When VCr2Ga2 (space group C2/m) is calculated with r2SCAN, the shear modulus is 79.4 GPa, the Young's modulus is 190 GPa, the Poisson ratio is 0.20, the density is 6.73 g/cm³, the hydrostatic bulk modulus is 104 GPa and the universal anisotropy index is 0.90.

We ran r2SCAN+rVV10 on BaGeAs (space group P-6m2) and found that its shear modulus is 15.0 GPa, its Young's modulus is 40.6 GPa, its Poisson ratio is 0.35, its density is 5.50 g/cm³, its hydrostatic bulk modulus is 46.0 GPa and its universal anisotropy index is 3.9.